We ran a mean-field microkinetic model on optB88-vdW//rev-vdW-DF2 (worse than guessing on published processes) on thermal ALD of iridium on Ir(111) with Ir(CH$_{2}$CHCH$_{2}$)$_{3}$ as the precursor, followed by CH$_{3}$CH$_{2}$I and then H$_{2}$ (doses: 10 Pa for 2 s then 100 Pa for 10 s then 100 Pa for 10 s, with 5 s purges) (remark: this model missed its lab check; the precursor already loosens a ligand as it lands; the model has no sink for the precursor's carbon, so any that stays limits growth; unlimited, CVD-like growth from an endless supply of gas, with solid C favoured) and found that its net Ir growth per cycle (400 °C) is 1.8 atoms/nm².